Calculated properties

bare AlN(10-10), C atom (in CH3; bonded to 3 H, and to Al of the surface; one of 2 alike) of reacted GaMe3 (split into CH3Ga (on Al and N) and 2 × CH3 (on Al)), coverage 1.08 per nm²; PBEsol ΔSCF on r2SCAN+rVV10 geometries (remark: not checked against measurements; other products may be lower); chemical shift ΔE_b of the C 1s core level relative to C with 3 H and one Ga as bonded neighbours in an isolated Ga(CH3)3 molecule: -1.75 eV
F dopant at the O site of amorphous Ga-Zn-O with cation ratio Ga:Zn = 1:5, on the site of a host O formerly bound to Zn (1.89 Å), Zn (1.94 Å), Zn (1.96 Å) and Zn (2.19 Å); HISS (remark: a learned potential made the glass; not checked against measurements; one site in one model; the ion has left its site, so it's more like an interstitial near a neutral vacancy); (1+/1-) defect level below the bottom of the conduction band: 0.16 eV
bcc W(100) under a thin melt-quenched Al2O3 layer, layer of 50 atoms per nm², mean of 2 samples, 161 Å² surface cell; LAK + Boltzmann transport (remark: the same calculation in r2SCAN missed its lab check; a learned potential made the layer; the bare face reconstructs in this cell); non-specularity 1 − p of electron scattering (0 if specular): 0.838; slope of film resistivity versus inverse thickness per surface, thick-film limit: 19.22 μΩ cm nm
wurtzite AlN doped with 8.33% B on the cation sites, with the dopants aligned in continuous columns along the c axis, Al44B4N48 cell at zero stress, most favorable ferroelectric switching path found without constraints in 48 formula units; DFT (r2SCAN) (remark: not checked against measurements); transition-state energy for polarization switching, relative to the initial polar state: 83.9 meV per formula unit
low-density a-InGaZnO4 model with ρ = 5.53 g·cm⁻³, Zn atom (bonded to 4 O; 3.30 Å from the defect) at an O vacancy holding two H (charge 0; as two H on metals; the missing O was bonded to 2 In and 2 Zn; nearest metals In at 2.0 Å, Zn at 2.2 Å, In at 2.3 Å, Zn at 2.5 Å and Zn at 3.5 Å); DFT (r2SCAN) (remark: such values missed their lab check; a learned potential made the glass); ⁶⁷Zn C_Q: -10.7 MHz; electric-field-gradient (EFG) asymmetry η: 0.69
bare Cu(111) surface, tetrakis(dimethylamido)hafnium adsorbed on a full inhibitor layer of methanethiol (bound by MeSH → CH3S* + ½ H2; 6.1 per nm²), A = 1.48 nm² per cell; r2SCAN+rVV10 (remark: not checked against measurements); ΔE_ads for the molecularly adsorbed state (negative = stable): -0.67 eV
threefold-coordinated Si atom with one dangling bond and three Si neighbours, near the interface between HfO2 and Si(001), top interface HfO2/Si(001), no. 1, 0.6 Å on the Si side; hybrid DFT (HSE06) (remark: one site in one model; a nearby site is lower; a lower state of another sort isn't counted; this method failed its lab check); E(+1/0) − E_V, with E_V of Si: 0.05 eV
CaPdCd (Pnma), r2SCAN structure, axes b < a < c; HSE06 + Boltzmann transport with a constant relaxation time (remark: the same calculation in r2SCAN missed its lab check on Hall coefficients for a constant mean free path; a component's sign depends on the scattering that is assumed); ordinary Hall coefficient for B ∥ a and ω_cτ ≪ 1 at 295 K (R_H < 0 for electrons): 0.199 ×10⁻¹⁰ m³/C; ordinary low-field Hall coefficient R_H for B ∥ b at 295 K (negative for electrons): -1.20 ×10⁻¹⁰ m³/C; 295 K low-field ordinary Hall coefficient (B along c, electrons negative, holes positive): -0.684 ×10⁻¹⁰ m³/C; direction-averaged ordinary low-field Hall coefficient R_H at 295 K (negative for electrons): -0.563 ×10⁻¹⁰ m³/C
3C-carborundum, antimony on the silicon site, q = +1, n_def = 1 × 10²⁰ cm⁻³, no scattering by free carriers; r2SCAN + T-matrix and Boltzmann transport (remark: this method missed its lab check on dopants that give free carriers; the defect's scattering is probably a little low; may not be converged in the phonon mesh); decrease in the lattice contribution to the thermal conductivity at 300 K: 59 %; Δ(1/κ) at 300 K: 2.8 m K/kW
adlayer of CoCp on Al/Co-terminated CoAl(110), in-plane cell area 1.6 nm²; rev-vdW-DF2 (remark: the program warned about an electronic state); φ (coverage 1.3 nm⁻²): 4.32 eV; mean Bader charge per adsorbate at 1.3 per nm²: -0.34 e; φ (coverage 1.9 nm⁻²): 4.27 eV; mean Bader charge per adsorbate at 1.9 per nm²: -0.41 e; φ (coverage 3.8 nm⁻²): 4.06 eV; mean Bader charge per adsorbate at 3.8 per nm²: -0.46 e
InP:Ge (F-43m, N_Ge = 7.3×10²⁰ cm⁻³, 3.7% of P sites), neutral dopants in a periodic supercell, lattice constants fixed at the undoped r2SCAN+rVV10 values, without SOC; TASK on r2SCAN geometries (remark: the same calculation in HSE06 missed its lab check); BM shift (undoped host, RBA, same hole density p): 0.368 eV; hole optical mass from rigid-band filling of the pure host to the same carrier concentration: 0.500 m0; rigid-band unscreened plasma energy of the pristine host at equal hole density: 1.42 eV
gas-phase fragmentation of the TaF2Cl3⁻ anion to TaFCl3⁻ and atomic fluorine; ωB97M-V//ωB97X-D3(BJ) (remark: not checked against measurements; spin-contaminated); energy change on dissociation at 0 K: 5.96 eV
monoclinic HfO2 (P21/c), Mn on Hf's site, charge -2, spin 5/2, about C1 symmetry, nucleus: O with 2 Hf at 1.98 to 2.05 Å and 1 Mn at 2.11 Å, 2.11 Å from the atom with the most spin; DD-PBE0 on HSE06 geometries; isotropic part of the ¹⁷O hyperfine tensor: -7.64 MHz; oxygen-17 anisotropic hyperfine constant b, defined by A∥ = a + 2b: -1.03 MHz; net spin within the atom's Voronoi cell: 0.050 electrons
amorphous multicomponent oxide with In, Ga and Zn cations in a mole ratio of 1:3:2, O atom (bonded to 1 In and 2 Zn; 3.90 Å from the defect) at interstitial H (charge +1; as a hydroxyl; nearest metals Zn at 2.5 Å, In at 2.7 Å, Zn at 2.8 Å, Ga at 3.0 Å and Zn at 3.0 Å); DFT (r2SCAN) (remark: such values missed their lab check; a learned potential made the glass); C_Q(¹⁷O): 5.36 MHz; electric-field-gradient (EFG) asymmetry η: 0.54
bare monoclinic ZrO2(-111), surface O atom (bonded to O and 3 Zr; 2.5 Å below the adsorbate-free surface's top heavy atom; O-O 1.48 Å, O-Zr 2.20 to 2.68 Å) beside reacted F2 (split into 2 × F (on Zr)), coverage 0.75 per nm²; r2SCAN ΔSCF on r2SCAN+rVV10 geometries (remark: its lab check passed, but had no case like this; other products may be lower; less sure, as electrons probably drifted into a level that the hole pulls down); O 1s XPS binding energy referred to the vacuum level of the surface before adsorption and calibrated to a single measured peak: 537.34 eV; ΔE_B(O 1s) relative to the substrate line: 2.19 eV; relaxation contribution to the O 1s chemical shift with respect to the substrate peak: 0.26 eV
Si32P4O74 supercell representing PSG with Si/P = 8, reaction P-O + NH3 → P-NH2 + H-O of one molecule with one P-O bond, single 1.58 Å bond picked for low TS energy, attacked P 4-fold coordinated by O, leaving O 2-fold coordinated by P, bond angle at that O 132°; r2SCAN+rVV10 (remark: not checked against measurements; the glass is a bond-switching model; other bonds change too); pre-reactive complex energy relative to the separated reactants (free molecule and empty glass): -0.78 eV
non-crystalline SiO2 with 4.1 surface OH groups per square nanometer, reaction [C4H9O3P]H* + HfCl4 → [C4H9O3P]HfCl3* + HCl at a full inhibitor layer of butylphosphonic acid (bound by BuPO3H2 + OH* → PC4H10O3* + H2O; 3.4 per nm²), A = 1.45 nm² per cell; r2SCAN+rVV10 (remark: an unconfirmed saddle; one patch of a glass that a learned potential made; the slab has a lower form); Bader charge on the reacting H atom in the transition state: 0.49 e; Bader charge on the reacting O atom in the transition state: -1.49 e; Bader charge on the reacting Hf atom in the transition state: 2.57 e; Bader charge on the reacting Cl atom in the transition state: -0.52 e
elemental silicon (Si), substitutional zinc atom, spin state with total moment 1 μB for defect charge -1 and 0 μB for defect charge -2; HISS (remark: this level is far from its measurements; such values missed their lab check); vertical optical emission energy, conduction band to defect, charge -1 before capture: 0.38 eV; Franck-Condon photoionization energy for electron release from charge -2: 0.77 eV; E_em for hole capture at q = -2 (vertical, if radiative): 0.65 eV; E_opt (vertical), hole photoionization to the valence band from charge -1: 1.04 eV
breaking of the Si-O bond in a cluster model of SiO2, SiF3-OSi(OH)F2, on reaction with HF2⁻ in the aqueous phase, with 3 extra explicit water molecules and 1 M etchant, via an associative route; ωB97M-V/SMD//B3LYP-D4 (remark: this method missed its lab check; the change with temperature is unreliable); ΔG‡ at 80 °C (maximum rise in G from the reactants or any prior minimum): 24.2 kJ mol⁻¹; log10 of the Eyring rate constant per bond (s⁻¹) at 80 °C and 1 M etchant: 9.3
amorphous multicomponent oxide with In, Ga and Zn cations in a mole ratio of 5:1:3, O atom (bonded to 1 In, 1 Ga and 1 Zn; 2.91 Å from the defect) at interstitial H (charge -1; as H on metal; nearest metals Zn at 1.7 Å, Ga at 1.7 Å, Zn at 2.8 Å, Zn at 2.9 Å and Ga at 3.1 Å); LAK on r2SCAN geometries (remark: such values missed their lab check; a learned potential made the glass; usually not the lowest form at this charge; includes a lasting rearrangement of the glass); C_Q(¹⁷O): 5.11 MHz
gaseous Ru(C2H5)Cp(CO)2, p = 10 Pa, p(N2) = 100 Pa; unimolecular rate theory on ωB97M-V//PBE0-D3(BJ) (remark: this method missed its lab check on main-group rates); upper-limit log10 k_tot (k_tot in s⁻¹), single-step unimolecular dissociation, all channels, 100 °C: -0.7; upper-limit log10 k_tot (k_tot in s⁻¹), single-step unimolecular dissociation, all channels, 200 °C: 3.2; upper-limit log10 k_tot (k_tot in s⁻¹), single-step unimolecular dissociation, all channels, 300 °C: 5.5; upper-limit log10 k_tot (k_tot in s⁻¹), single-step unimolecular dissociation, all channels, 400 °C: 6.3; temperature at which the maximum estimate of the total one-step unimolecular dissociation rate reaches 0.01 s⁻¹: 75 °C
gas-phase dissociation Hf(NEtMe)⁺ → Hf + NEtMe⁺ (rearranged); ωB97M-V//ωB97X-D3(BJ) (remark: not checked against measurements; an atom's spin-orbit lowering may be too small); energy change on dissociation at 0 K: 3.20 eV
c-diindium trioxide, magnesium on the indium site, charge +1, spin 1, on the In site with 6 O at a mean 2.19 Å, about C1 symmetry, nucleus: In with 6 O at 2.13 to 2.20 Å, 2.2 Å from the atom with the most spin; PBEsol on HSE06 geometries (remark: a lower, rearranged state exists); e²Qq/h of ¹¹⁵In: -90.1 MHz; net spin within the atom's Voronoi cell: -0.007 electrons
gaseous GaMeI⁺, singlet, cation of: iodo(methyl)gallium; ωB97X-D3(BJ); Ga–C distance: 1.912 angstrom; Ga–I distance: 2.345 angstrom; bond angle ∠(C–Ga–I): 180 deg
reactant complex (RC) for CH3CH2SH + Si(O)(OSiH3)3 → CH3CHSH + Si(OH)(OSiH3)3 in the gas phase, doublet; second reactant: a molecular model of a non-bridging oxygen, which is an Si-O radical; surface modeled: silica; r2SCAN-D4//ωB97X-D3(BJ) (remark: not checked against measurements); ΔH(298 K) relative to separated reactants: -84.2 kJ mol⁻¹
the hcp Ru(0001) / 1 atomic plane of bcc Mo(110) / hcp Ru(0001) junction, listed from the bottom up, matched at 15:14:15 surface cells, strained by up to 1.8%, each crystal's close-packed rows turned from the last one's by 11° then 11°; DFT-PBEsol (remark: the same calculation in r2SCAN missed its lab check; an idealized interface; a layer is distorted or partly rebuilt); adhesion energy per unit area between the Mo and the upper Ru: 5.90 J m⁻²
threefold-coordinated Si atom with one dangling bond and three Si neighbours, near the interface between HfSiO4 and Si(001), 0.5 Å into the Si from interface 2, the lower (001) face of Si against HfSiO4, total charge 0, reaction: Si-H → bare Si + H in a nearby bond; RPBE (remark: one path at one site in one model; the same calculation in HSE06 missed its lab check); activation barrier in the forward direction: 2.26 eV; back-reaction barrier, E_b,rev: 0.49 eV; reaction energy: 1.77 eV
bare W(110) surface, reaction HfCp(OMe)3 → HfC8H12O3* + H* + H* (in which further bonds part too; HfCp(OMe)3 = (cyclopentadienyl)trimethoxohafnium), A = 1.13 nm² per cell; r2SCAN+rVV10; Bader charge on the reacting C atom in the transition state: -0.49 e; Bader charge on the reacting H atom in the transition state: -0.10 e
gas-phase dissociative electron attachment e⁻ + AlH2(iBu) → AlH(iBu)⁻ + H; PBE0-D3(BJ)//ωB97X-D3(BJ) (remark: not checked against measurements); thermodynamic threshold (T = 0 K): 2.43 eV
thermal Ru ALD on Ru(0001) using sequential pulses of Ru(acac)2(CO)2, O3 and H2, doses: 10 Pa for 2 s then 100 Pa for 10 s then 100 Pa for 10 s, with 5 s purges, acac: acetylacetonate; a mean-field microkinetic model on rev-vdW-DF2 (worse than guessing on published processes) (remark: this model missed its lab check; the model has no sink for the precursor's carbon, so any that stays limits growth; self-limited growth); net areal density of Ru atoms added per cycle at 100 °C: 1.3 atoms/nm²; net areal density of Ru atoms added per cycle at 200 °C: 1.7 atoms/nm²; net areal density of Ru atoms added per cycle at 300 °C: 2.0 atoms/nm²; net areal density of Ru atoms added per cycle at 400 °C: 2.1 atoms/nm²
aqueous half-reaction [RuO4] + e⁻ ⇌ [RuO4]⁻; PBE0-D3(BJ)/SMD//B3LYP-D4 with 12 explicit outer waters (remark: the method's mean absolute error on like measurements is 0.19 V); standard potential E° vs. SHE: 1.46 V
amorphous Ta2O5 with 4.7 OH per nm², reaction O-H* + RuCpEt(CO)2 → O-RuEt(CO)2* + CpH (RuCpEt(CO)2 = dicarbonyl(cyclopentadienyl)(ethyl)ruthenium), 1.27 nm² cell, gas at 10 Pa; transition-state theory on optB88-vdW//r2SCAN+rVV10 (remark: r2SCAN+rVV10 missed its lab check on sticking probabilities; one patch of a glass that a learned potential made; the slab has a lower form; with estimated vibrations); log₁₀ of the net reaction rate per surface site (s⁻¹) at 150 °C, side reactions ignored: -5.6; log₁₀ of the net reaction rate per surface site (s⁻¹) at 250 °C, side reactions ignored: -4.0; log₁₀ of the net reaction rate per surface site (s⁻¹) at 350 °C, side reactions ignored: -3.1; log₁₀ of the net reaction rate per surface site (s⁻¹) at 450 °C, side reactions ignored: -2.6